r2SCAN+rVV10 predicts that an unsupported w-GaN(10-10) film (P6_3mc, 6 cation layers) (cell: 2×1, cell area: 33 Å², NH3 uptake: 1 per face per cell) (remark: not checked against measurements) has a relative change in interlayer spacing from the bulk value for cation layers 1 and 2 (layer 1 at the surface, mean of the two faces) of -1.3 %, a relative change in interlayer spacing from the bulk value for cation layers 2 and 3 (layer 1 at the surface, mean of the two faces) of -0.3 % and a relative change in interlayer spacing from the bulk value for cation layers 3 and 4 (layer 1 at the surface, mean of the two faces) of -0.2 %.
r2SCAN+rVV10 predicts that a vacuum-separated Hf0.5Zr0.5O2 (010) slab containing 6 cation layers and constructed from the monoclinic structure (space group P21/c) (alternating planes of hafnium and zirconium, uptake of 1 HF per 27 Å² cell on each face) (remark: not checked against measurements) has a relative change in interlayer spacing from the bulk value for cation layers 1 and 2 (layer 1 at the surface, mean of the two faces) of 0.1 %, a relative change in interlayer spacing from the bulk value for cation layers 2 and 3 (layer 1 at the surface, mean of the two faces) of 0.3 % and a relative change in interlayer spacing from the bulk value for cation layers 3 and 4 (layer 1 at the surface, mean of the two faces) of -0.1 %.
r2SCAN+rVV10 predicts that a free-standing (100) film of 6 cation layers cut from monoclinic (P21/c) ZrO2 (2×1 cell, bare) (remark: this method missed its lab check) has a relative change in interlayer spacing from the bulk value for cation layers 1 and 2 (layer 1 at the surface, mean of the two faces) of -2.1 %, a relative change in interlayer spacing from the bulk value for cation layers 2 and 3 (layer 1 at the surface, mean of the two faces) of 0.3 % and a relative change in interlayer spacing from the bulk value for cation layers 3 and 4 (layer 1 at the surface, mean of the two faces) of -0.3 %.
r2SCAN+rVV10 predicts that an antipolar o-HfO2 (001) film (Pbca, freestanding, 6 cation layers thick) (lattice allowed to relax in the film plane, areas evaluated as cut, nothing adsorbed, axes of the 10.0 × 5.2 × 5.0 Å cell) (remark: this method missed its lab check) has a relative change in interlayer spacing from the bulk value for cation layers 1 and 2 (layer 1 at the surface, mean of the two faces) of -9.9 %, a relative change in interlayer spacing from the bulk value for cation layers 2 and 3 (layer 1 at the surface, mean of the two faces) of 2.1 % and a relative change in interlayer spacing from the bulk value for cation layers 3 and 4 (layer 1 at the surface, mean of the two faces) of 0.0 %.
r2SCAN+rVV10 gives a free-standing (101) film of 4 cation layers cut from rutile (P42/mnm) SnO2 (bare) (remark: this method missed its lab check) a relative change in interlayer spacing from the bulk value for cation layers 1 and 2 (layer 1 at the surface, mean of the two faces) of -2.0 % and a relative change in interlayer spacing from the bulk value for cation layers 2 and 3 (layer 1 at the surface, mean of the two faces) of 1.0 %.
r2SCAN+rVV10 gives a freestanding (001)-oriented film of θ-phase Al2O3 (C2/m, 6 cation layers thick) (indexed with a = 11.8 Å, b = 2.9 Å, c = 5.6 Å, (2×1) slab, each surface with 1 adsorbed H2O per 34 Å²) (remark: not checked against measurements) a relative change in interlayer spacing from the bulk value for cation layers 1 and 2 (layer 1 at the surface, mean of the two faces) of 0.5 %, a relative change in interlayer spacing from the bulk value for cation layers 2 and 3 (layer 1 at the surface, mean of the two faces) of 0.1 % and a relative change in interlayer spacing from the bulk value for cation layers 3 and 4 (layer 1 at the surface, mean of the two faces) of 0.0 %.
r2SCAN+rVV10 predicts that a free-standing (11-20) film of 4 cation layers cut from α (corundum, R-3c) Ga2O3 (indexed on a 5.0 × 5.0 × 13.4 Å cell, bare) (remark: this method missed its lab check; it may have no barrier to the lower form; only metastable) has a deviation of the cation interplanar spacing d_1,2 from its bulk value (planes indexed from the higher-vacuum-level surface) of -0.5 %, a deviation of the cation interplanar spacing d_2,3 from its bulk value (planes indexed from the higher-vacuum-level surface) of 0.5 % and a deviation of the cation interplanar spacing d_3,4 from its bulk value (planes indexed from the higher-vacuum-level surface) of 3.3 %.